First-principles data

[DFT (r2SCAN)] tetragonal MgHg4STe4 (I-4m2): bulk elastic modulus = 42 GPa
[DFT (r2SCAN)] rhombohedral intermetallic CuPdSn6 (R-3), at the lattice parameters of CuAuSn6: bulk elastic modulus = 58 GPa
[DFT (PBEsol)] rhombohedral LuSiO (R-3m): bulk elastic modulus = 118 GPa
[PET-MAD-S 1.6 (machine-learned potential)] RbLiHfF6 (P312), on the lattice of RbLiTiF6: bulk elastic modulus = 42 GPa
[PET-OMAD-S (machine-learned potential)] rhombohedral ordered In0.25Sc0.75N (R3m): bulk elastic modulus = 140 GPa
[hybrid DFT (HSE06)] hexagonal Sc3SnP2 (scandium tin phosphide) (P63/mmc): bulk elastic modulus = 88 GPa
[PET-OMat-S (machine-learned potential)] orthorhombic intermetallic Ti5TaCo6 (Cmmm): bulk elastic modulus = 161 GPa
[DFT (r2SCAN)] orthorhombic intermetallic SrAg2Sn2 (Pmmn): bulk elastic modulus = 58 GPa